According to DFT-r2SCAN, N on O's site in anatase TiO2 in I41/amd (net spin 0 μB at charge +5 and 1 μB at charge +4) (remark: it has rearranged away from the named sites; one charge is never the lowest (negative U)) has a mass-weighted displacement ΔQ between charge states +5 and +4 of 2.14 amu^½ Å and a maximum atomic displacement between charge states +5 and +4 of 0.19 Å.
At the HISS level, Nb at the Zr position (NbZr) in baddeleyite (ZrO2) (spin state with total moment 0 μB for defect charge +1 and 1 μB for defect charge 0) shows a mass-weighted displacement ΔQ between charge states +1 and 0 of 1.25 amu^½ Å and a maximum atomic displacement between charge states +1 and 0 of 0.12 Å.
According to DFT-HSE06, interstitial O atom in the vicinity of the a-Al2O3/a-In3GaZn2O8 interface (site 2.2 Å deep on the a-Al2O3 side of interface 1, coordination 1 Al + 1 In + 1 O for q = +2, 2 Al + 1 In for q = -2) (remark: one site in one model; the defect moves or rebonds away from this site; not converged with the cell's size; its depth differs with its charge; this method missed its lab check; includes rebonding) has a mass-weighted displacement ΔQ between charge states -1 and -2 of 8.5 amu^½ Å.
At the HISS level, Si at the Al position (SiAl) in corundum (Al2O3) (spin state with total moment 0 μB for defect charge +1 and 1 μB for defect charge 0) (remark: one charge is never the lowest (negative U)) shows a mass-weighted displacement ΔQ between charge states +1 and 0 of 3.26 amu^½ Å and a maximum atomic displacement between charge states +1 and 0 of 0.37 Å.
At the DD-r²SCAN level, C at the N position adjacent to an Al monovacancy (CN–VAl) in wurtzite AlN in P6_3mc (spin state with total moment 1 μB for defect charge +3 and 0 μB for defect charge +2) (remark: it has rearranged away from the named sites; the same atoms are lower as another defect; an unsure charge correction) shows a mass-weighted displacement ΔQ between charge states +3 and +2 of 2.11 amu^½ Å and a maximum atomic displacement between charge states +3 and +2 of 0.29 Å.
According to DFT-HSE06, Ge on Si's site next to Pt on Si's site in diamond cubic Si in Fd-3m (net spin 0 μB at charge 0 and 1 μB at charge -1) (remark: the spin is unsure; the pair isn't bound at some charges) has a mass-weighted displacement ΔQ between charge states 0 and -1 of 3.32 amu^½ Å and a maximum atomic displacement between charge states 0 and -1 of 0.20 Å.
At the DFT-r2SCAN level, W on Hf's site in HfO2 in Pca21 (net spin 0 μB at charge +2 and 1 μB at charge +1) shows a mass-weighted displacement ΔQ between charge states +2 and +1 of 1.92 amu^½ Å and a maximum atomic displacement between charge states +2 and +1 of 0.12 Å.
According to DD-r²SCAN, Si on C's site next to interstitial F in 4H-SiC in P63mc (on the quasi-cubic site of C, net spin 1 μB at charge +2 and 0 μB at charge +1, in a metastable form at charge +1) (remark: one charge is never the lowest (negative U)) has a mass-weighted displacement ΔQ between charge states +2 and +1 of 1.88 amu^½ Å and a maximum atomic displacement between charge states +2 and +1 of 0.24 Å.
At the DD-r²SCAN level, Re on Sn's site in rutile SnO2 in P42/mnm (net spin 0 μB at charge +3 and 1 μB at charge +2) shows a mass-weighted displacement ΔQ between charge states +3 and +2 of 2.29 amu^½ Å and a maximum atomic displacement between charge states +3 and +2 of 0.11 Å.
According to HISS, N at the O position adjacent to Si at the Ga position (NO–SiGa) in ZnGaInO4 in P2/m (cation-ordered cell, O site with 2 Ga + 2 Zn neighbours and average bond length 2.03 Å, M = 1 μB at charge +3, M = 0 μB at charge +2) (remark: the pair isn't bound at some charges) has a mass-weighted displacement ΔQ between charge states +3 and +2 of 4.25 amu^½ Å and a maximum atomic displacement between charge states +3 and +2 of 0.41 Å.
According to DD-r²SCAN, B at the Be position (BBe) in wurtzite BeO (spin state with total moment 0 μB for defect charge +1 and 1 μB for defect charge 0) (remark: one charge is never the lowest (negative U)) has a mass-weighted displacement ΔQ between charge states +1 and 0 of 2.84 amu^½ Å and a maximum atomic displacement between charge states +1 and 0 of 0.69 Å.
According to DFT-HSE06, interstitial O near the interface of HfO2 on Si(001) (0.6 Å into the Si from interface 2, the lower (001) face of Si against HfO2, bonded to 2 Si at charge +2, bonded to 2 Si at charge 0) (remark: one site in one model; one charge is only metastable; this method missed its lab check; includes rebonding) has a mass-weighted displacement ΔQ between charge states +1 and 0 of 16.0 amu^½ Å.
At the DFT-HSE06 level, Ta at the Hf position adjacent to H in an interstitial position (Ta_Hf–H_i) in ordered Hf0.5Zr0.5O2 in Pc (total spin moment of 1 μB in the -1 charge state and 0 μB in the -2 charge state, with a metastable structure in the -1 charge state) shows a mass-weighted displacement ΔQ between charge states -1 and -2 of 4.40 amu^½ Å and a maximum atomic displacement between charge states -1 and -2 of 0.33 Å.
According to DFT-r2SCAN, Fe at the Si position (FeSi) in Si2N2O in Cmc2_1 (spin state with total moment 3 μB for defect charge +1 and 4 μB for defect charge 0) (remark: the spin is unsure) has a mass-weighted displacement ΔQ between charge states +1 and 0 of 1.19 amu^½ Å and a maximum atomic displacement between charge states +1 and 0 of 0.11 Å.
According to DFT-HSE06, interstitial P in zinc-blende GaP in F-43m (net spin 1 μB at charge 0 and 0 μB at charge -1) has a mass-weighted displacement ΔQ between charge states 0 and -1 of 6.89 amu^½ Å and a maximum atomic displacement between charge states 0 and -1 of 0.44 Å.
According to HISS, an As-vacancy complex (AsC–VC) in C in Fd-3m (spin state with total moment 2 μB for defect charge +1 and 1 μB for defect charge 0) has a mass-weighted displacement ΔQ between charge states +1 and 0 of 1.15 amu^½ Å and a maximum atomic displacement between charge states +1 and 0 of 0.13 Å.
At the DD-r²SCAN level, Al at the Si position adjacent to H in an interstitial position (Al_Si–H_i) in alpha-quartz SiO2 (spin state with total moment 1 μB for defect charge -1 and 0 μB for defect charge -2) (remark: one charge is never the lowest (negative U); the pair isn't bound at some charges) shows a mass-weighted displacement ΔQ between charge states -1 and -2 of 4.51 amu^½ Å and a maximum atomic displacement between charge states -1 and -2 of 1.29 Å.
According to DFT-r2SCAN, C on Si's site next to Hf on Si's site in β-Si3N4 in P63/m (net spin 1 μB at charge -1 and 0 μB at charge -2) (remark: it has rearranged away from the named sites) has a mass-weighted displacement ΔQ between charge states -1 and -2 of 6.02 amu^½ Å and a maximum atomic displacement between charge states -1 and -2 of 1.15 Å.
According to DFT-r2SCAN, Be at the Ga position (BeGa) in β-Ga2O3 (at the Ga site with 4 O neighbors (average distance 1.84 Å), spin moment 2 μB in the +1 charge state and 1 μB in the 0 charge state) (remark: the same atoms are lower as another defect; one charge would lose its carrier to a band) has a mass-weighted displacement ΔQ between charge states +1 and 0 of 1.86 amu^½ Å and a maximum atomic displacement between charge states +1 and 0 of 0.18 Å.
At the DD-r²SCAN level, N at the O position (NO) in C-type Sc2O3 (spin state with total moment 1 μB for defect charge 0 and 0 μB for defect charge -1) shows a mass-weighted displacement ΔQ between charge states 0 and -1 of 1.67 amu^½ Å and a maximum atomic displacement between charge states 0 and -1 of 0.12 Å.
According to DFT-r2SCAN, Al on Ge's site next to N on Ge's site in diamond-cubic Ge in Fd-3m (net spin 0 μB at charge 0 and 1 μB at charge -1) (remark: one charge is never the lowest (negative U)) has a mass-weighted displacement ΔQ between charge states 0 and -1 of 4.90 amu^½ Å and a maximum atomic displacement between charge states 0 and -1 of 0.50 Å.
According to HISS, Te at the O position (TeO) in cubic In2O3 (total spin moment of 1 μB in the +3 charge state and 0 μB in the +2 charge state, with a metastable structure in the +3 charge state) (remark: it has rearranged away from the named sites; one charge is never the lowest (negative U)) has a mass-weighted displacement ΔQ between charge states +3 and +2 of 9.80 amu^½ Å and a maximum atomic displacement between charge states +3 and +2 of 0.65 Å.
According to HSE06+D3(BJ), S substituting for O near the interface of amorphous HfO2 on single-layer MoS2 (z = 6.0 Å into a-HfO2 (z = 0 at interface 1), bonding neighbors: 3 Hf) (remark: one site in one model; this method missed its lab check; includes rebonding) has a mass-weighted displacement ΔQ between charge states +2 and 0 of 19.3 amu^½ Å.
At the DD-r²SCAN level, Ru on Ge's site in rutile GeO2 in P42/mnm (net spin 2 μB at charge 0 and 1 μB at charge -1) shows a mass-weighted displacement ΔQ between charge states 0 and -1 of 0.81 amu^½ Å and a maximum atomic displacement between charge states 0 and -1 of 0.05 Å.
According to DFT-r2SCAN, O at the As position adjacent to H in an interstitial position (O_As–H_i) in zinc-blende GaAs in F-43m (total spin moment of 1 μB in the +1 charge state and 0 μB in the 0 charge state, with a metastable structure in the 0 charge state) (remark: one charge is never the lowest (negative U); it has rearranged away from the named sites) has a mass-weighted displacement ΔQ between charge states +1 and 0 of 9.66 amu^½ Å and a maximum atomic displacement between charge states +1 and 0 of 0.75 Å.
According to DFT-HSE06, interstitial O near the interface of monoclinic HfO2(001) on amorphous SiO2 (2.3 Å into the monoclinic HfO2 from interface 2, bonded to 3 Hf at charge 0, bonded to 3 Hf at charge -2) (remark: one site in one model; the defect moves or rebonds away from this site; its depth differs with its charge; this method missed its lab check; includes rebonding) has a mass-weighted displacement ΔQ between charge states 0 and -2 of 12.3 amu^½ Å.